## K3ScV2O8 in P-3m1, electrons
r²SCAN with spin–orbit coupling results
thermopower at 300 K for a doping level of 1e+18 cm⁻³: -614 μV/K
thermopower at 300 K for a doping level of 1e+19 cm⁻³: -417 μV/K
thermopower at 300 K for a doping level of 1e+20 cm⁻³: -228 μV/K
thermopower at 300 K for a doping level of 1e+21 cm⁻³: -81 μV/K

## SiP₂O₇ in P2₁/c, monoclinic, CB electrons
HSE06 with spin–orbit coupling results
thermopower at 600 K for a doping level of 1e+18 cm⁻³: -493 μV/K
thermopower at 600 K for a doping level of 1e+19 cm⁻³: -297 μV/K
thermopower at 600 K for a doping level of 1e+20 cm⁻³: -124 μV/K

## L10 NbIr
r²SCAN results
remark: has imaginary modes
lowest phonon frequency ω_min (imaginary shown as negative): -46 1/cm
maximum phonon frequency: 270 1/cm

## Sr₂Al₆O₁₁ in Pnnm, orthorhombic
r²SCAN results
rms displacement of O along the a axis at 298 K: 0.083 Å
r.m.s. amplitude of vibration of oxygen parallel to the b axis at 298 K: 0.084 Å
r.m.s. amplitude of thermal vibration of O along the c-axis at T = 298 K: 0.083 Å

## Sr₃ErRhO₆ in R-3c, rhombohedral, for T = 600 K
r²SCAN results
frequency at 50% cumulative lattice thermal conductivity for 100 nm grains: 76 1/cm
frequency at 90% cumulative lattice thermal conductivity for 100 nm grains: 202 1/cm

## Ca₂Al₂O₅ in Ima2, orthorhombic, CB electrons
r²SCAN with spin–orbit coupling results
thermopower at 900 K for a doping level of 1e+18 cm⁻³: -547 μV/K
thermopower at 900 K for a doping level of 1e+19 cm⁻³: -350 μV/K
thermopower at 900 K for a doping level of 1e+20 cm⁻³: -166 μV/K

## TlAlF₄ in I4/mcm, tetragonal
HSE06 results
high-frequency dielectric constant ε∞: 2.66
real part of the refractive index: 1.63
optical anisotropy Δn: 0.106
below-bandgap Fresnel reflectance: 0.058
high-frequency polarizability α∞: 7.02 Å³ per formula unit

## huntite-type TmAl₃(BO₃)₄
r²SCAN results
remark: signs depend on the cell's orientation
r11: 1.32 pm/V
r41: 0.11 pm/V